vdW-DF3-opt1 gives a (100) slab of orthorhombic NiRb2Sb2 (space group Cmcm) (14.7 Å thick film) (remark: doubtful: it includes the strain energy of another functional's geometry) a γ_surf of 0.3 J m-2. DFT (r2SCAN) gives the (110) surface of BaMnAs2O8 (space group C2/m) (8.9 Å film) (remark: not the ground state) a γ_surf of 1.0 J m-2. DFT-PBEsol predicts that a (100) slab of tetragonal CoCrPt2 (space group I4/mmm) (5.6 Å thick film) (remark: not the ground state) has a γ_surf of 2.7 J m-2. WC predicts that a (100) slab of tetragonal NbW8 (space group I4/mmm) (19.0 Å thick film) (remark: doubtful: it includes the strain energy of another functional's geometry) has a γ_surf of 4.5 J m-2. SevenNet-l3i5 (machine-learned potential) predicts that a (100) slab of orthorhombic AsIn3SSe2 (space group Pmn21) (8.2 Å thick film) has a γ_surf of 0.3 J m-2. DFT (r2SCAN) gives a (110) slab of orthorhombic GdRhSi (space group Pnma) (3.7 Å thick film) (remark: doubtful: it includes the strain energy of another functional's geometry) a γ_surf of 1.7 J m-2. DFT (r2SCAN) predicts that a (110) slab of tetragonal Pd4VW (space group P4/mmm) (7.7 Å thick film) has a γ_surf of 2.2 J m-2. DFT (r2SCAN) gives a (110) slab of monoclinic O6SnTa2 (space group C2/m) (7.1 Å thick film) (remark: doubtful: the cells may differ in a second way, such as a distortion that only some of them made, so their differences needn't come from the stated change) a γ_surf of 0.6 J m-2. DFT (r2SCAN) gives a (110) slab of tetragonal CaO5Sr4 (space group I4/m) (16.9 Å thick film) a γ_surf of 1.0 J m-2. HSEsol gives a (110) slab of tetragonal Mg4NiRh (space group P4/mmm) (8.8 Å thick film) (remark: doubtful: it includes the strain energy of another functional's geometry) a γ_surf of 1.3 J m-2. MACE-MPA-0 (machine-learned potential) predicts that a (110) slab of cubic CoNiZnZr (space group F-43m) (8.5 Å thick film) has a γ_surf of 1.6 J m-2. hybrid DFT (HSE06) predicts that a (11-20) slab of trigonal AuNiSbSn (space group P3m1) (10.3 Å thick film) (remark: doubtful: it includes the strain energy of another functional's geometry) has a γ_surf of 0.8 J m-2. hybrid DFT (HSE06) gives a (0001) slab of hexagonal MoPd3Pt3 (space group P63/m) (9.0 Å thick film) (remark: doubtful: it includes the strain energy of another functional's geometry) a γ_surf of 1.8 J m-2. DFT (r2SCAN) gives the (10-11) surface of HfCo6Si6 (space group P6/mmm) (11.0 Å film) a γ_surf of 2.2 J m-2. DFT (r2SCAN) predicts that a (110) slab of tetragonal AlIrSc2 (space group P4/mmm) (4.7 Å thick film) has a γ_surf of 1.5 J m-2. PET-MAD-S 1.6 (machine-learned potential) predicts that a (110) slab of tetragonal AuBa2La (space group P4mm) (5.5 Å thick film) has a γ_surf of 0.4 J m-2. hybrid DFT (HSE06) gives the (10-11) surface of Ta3In2Se6 (space group R32) (5.0 Å film) (remark: doubtful: it includes the strain energy of another functional's geometry) a γ_surf of 0.7 J m-2. r2SCAN+SOC gives a (110) slab of tetragonal Al5CuIr4 (space group P4/mmm) (4.2 Å thick film) (remark: doubtful: it includes the strain energy of another functional's geometry) a γ_surf of 2.1 J m-2. optB88-vdW predicts that a (10-10) slab of hexagonal Al3Mg3RhSi2 (space group P-62m) (5.8 Å thick film) (remark: doubtful: it includes the strain energy of another functional's geometry) has a γ_surf of 1.0 J m-2. DFT (r2SCAN) gives a (010) slab of orthorhombic AgBr4H2Rb (space group I222) (12.1 Å thick film) a γ_surf of 0.1 J m-2. HISS gives a (100) slab of tetragonal EuGa4 (space group I4/mmm) (6.5 Å thick film) (remark: doubtful: it includes the strain energy of another functional's geometry) a γ_surf of 0.8 J m-2. SevenNet-0 (machine-learned potential) predicts that the (010) surface of Ca2CoTeO6 (space group P21/c) (5.6 Å film) has a γ_surf of 1.0 J m-2. HSE03 gives a (10-10) slab of hexagonal Cu2GePd6 (space group P-62m) (6.3 Å thick film) (remark: doubtful: it includes the strain energy of another functional's geometry) a γ_surf of 1.3 J m-2. DFT (r2SCAN) predicts that a (001) slab of FeB-type hafnium monosilicide (space group Pnma) (10.4 Å thick film) has a γ_surf of 2.5 J m-2.